Simulation summary

Ga incorporated on the Mg sublattice in Ca2MgO3 (P-3m1) (substitution level 1/4) was studied in r2SCAN+rVV10, where its substitution energy equals 4.20 eV.

The (10-11) surface of BaTa2O6 (P-31m) (10.7 Å film) was studied in HSE, where its ionization energy equals 8.02 eV.

Within GGA-PBEsol, the (110) surface of ZrIr2Zn (Fm-3m) (4.4 Å film) is found to have a work function of 4.27 eV.

A 2D sheet of ordered PtS0.75Se1.25 was studied in LAK (remark: doubtful), where its ionization energy equals 5.88 eV.

Within DFT-LDA, TaRh2 (I41/amd) (remark: doubtful: it includes the strain energy of another functional's geometry) is found to have an energy of formation of -0.58 eV/atom.

Within r2SCAN+D3(BJ), a neutral vacancy on the Cu sublattice in Hf4CuZn (P4/mcc) (24-atom cell, μi = μi(pure element)) is found to have a defect formation energy of 1.48 eV.

Ga incorporated on the Hg sublattice in MgHgZn2Te4 (I-4) (substitution level 1/4) was studied in WC (remark: doubtful), where its net spin moment of the cell equals 0.500 μB and its largest spin moment on one atom equals 0.128 μB.

LaY2BiTe2 (C2/m) was studied in r²SCAN, where its volume equals 31.8 Å³/atom.

A neutral Fe antisite on the Pt site (site 4 of 4) in Zr2FePt9 (P4/mmm) (24-atom cell, μi = μi(pure element)) was studied in PET-OMat-S (machine-learned potential) (remark: not the ground state), where its defect formation energy equals 0.60 eV.

PtZnIn (F-43m) was studied in PET-OMAD-S (machine-learned potential), where its shear modulus (Hill average) equals 17.92 GPa, its Young's modulus (Hill average) equals 50.81 GPa, its elastic constant C11 equals 126.7 GPa, its elastic constant C12 equals 90.27 GPa, its elastic constant C44 equals 17.73 GPa and its Poisson's ratio (Hill average) equals 0.417.

A (100)-oriented surface of Y3Sn7 (Cmmm) (8.7 Å thick film) was studied in HSE (remark: doubtful: it includes the strain energy of another functional's geometry), where its surface energy equals 0.76 J/m2.

Within B1WC, Zn6S5Se (Cm) is found to have a calculated widest gap near the Fermi level of 2.593 eV and a calculated gap between filled and empty levels of 2.593 eV.

Within r2SCAN+D3(BJ), a neutral Na antisite on the Ag site (site 2 of 2) in NaAg2SbBr6 (R3) (30-atom cell, μi = μi(pure element)) is found to have a defect formation energy of -2.77 eV.

Zr incorporated on the Hf sublattice in Hf4Mn (I4/m) (substitution level 1/20) was studied in r²SCAN, where its substitution energy equals 0.05 eV.

A (110)-oriented surface of Ir4PtAl5 (P4/mmm) (4.1 Å thick film) was studied in HSE, where its work function equals 5.05 eV.

Within HSE, Ru2SbAsS2 (P21) is found to have an energy of formation of -0.64 eV/atom.

A neutral Pt antisite on the Ag site (next to 4 Ag and 8 Pt) in Pt5Ag3 (Cmmm) (calculated in a cell of 32 atoms) was studied in GGA-PBEsol, where its density of states within about 0.4 eV of the Fermi level equals 0.861 states/eV per atom.

A (010)-oriented surface of YWN3 (Ama2) (7.2 Å thick film) was studied in vdW-DF-C09 (remark: doubtful: it includes the strain energy of another functional's geometry), where its surface energy equals 1.29 J/m2.

Within GGA-PBEsol, N substituting for O (site 4 of 4) in monazite-type CaSeO4 (P21/c) (1 in 16) is found to have a net spin moment of the cell of 1 μB and a largest spin moment on one atom of 0.571 μB.

Zn incorporated on the Pd sublattice (site 2 of 4) in YMn2Pd9 (P4/mmm) (substitution level 1/18) was studied in r²SCAN (remark: not the ground state), where its density of states within about 0.4 eV of the Fermi level equals 0.577 states/eV per atom, its spin polarisation near the Fermi level equals -4.70 %, its net spin moment of the cell equals 18.24 μB and its largest spin moment on one atom equals 4.263 μB.

A neutral Zr antisite on the In site (site 1 of 2) in Zr3In (P63/mmc) (calculated in a cell of 32 atoms) was studied in optPBE-vdW (remark: doubtful: the average over energy may be far from the value at the Fermi level itself, and can even change the other way), where its density of states within about 0.4 eV of the Fermi level equals 1.056 states/eV per atom.

Within WC, Au substituting for Ni in wolframite-type NiMoO4 (P2/c) (1 in 4) (remark: not the ground state; doubtful: the moment doesn't fit the electron count, so bands are partly filled on this k-mesh) is found to have a net spin moment of the cell of 5.649 μB and a largest spin moment on one atom of 1.494 μB.

Within GGA-PBEsol, Au substituting for Pd (site 2 of 5) in Sc3Pd12Al (P4/mmm) (1 in 24) is found to have a density of states within about 0.4 eV of the Fermi level of 0.653 states/eV per atom.

Within r2SCAN+SOC, a neutral vacancy on the Ru sublattice in NbRu2Cu (P4/mmm) (32-atom cell, μi = μi(pure element)) is found to have a defect formation energy of 1.52 eV.

A (110) thin film of MgGeO3 (magnesium metagermanate) (about 8 Å thick, with sulfur in place of the outermost oxygen) was studied in HSE, where its calculated smallest direct gap equals 1.798 eV.

Cd substituting for Bi (site 2 of 3) in nevskite (BiSe) (P-3m1) (1 in 18) was studied in r2SCAN+D4 (remark: doubtful), where its substitution energy equals -0.44 eV.

CaNbBi2O8 (Cmmm) was studied in GGA-PBEsol, where its volume equals 13.8 Å³/atom.

A neutral Cd vacancy in CdZn3Se2Te2 (Amm2) (32-atom cell) was studied in GGA-PBEsol (remark: doubtful), where its net spin moment of the cell equals 0.147 μB and its largest spin moment on one atom equals 0.031 μB.

HfV3O8 (Pmmm) was studied in r²SCAN, where its density of states within about 0.4 eV of the Fermi level equals 0.281 states/eV per atom, its spin polarisation near the Fermi level equals 99.74 % and its largest spin moment on one atom equals 0.988 μB.

A (100)-oriented surface of PtNi8 (I4/mmm) (15.0 Å thick film) was studied in r²SCAN, where its net moment equals 0.74 μB/atom.

Within SevenNet-0 (machine-learned potential), YMn3Al4O12 (Im-3) (remark: not the ground state) is found to have a bulk modulus of 182 GPa.

Within r2SCAN+SOC, Ti4TaRu (C2/m) is found to have a volume of 16.3 Å³/atom.